r2SCAN+rVV10 predicts that a Mn interstitial in triclinic ordered GeSe0.75S0.25 (P-1) (ordered alloy) has a nearest-neighbor Mn-S distance (charge state +2) of 2.36 angstrom, a nearest-neighbor Mn-S distance (charge state +1) of 2.28 angstrom and a nearest-neighbor Mn-S distance (charge state 0) of 2.23 angstrom.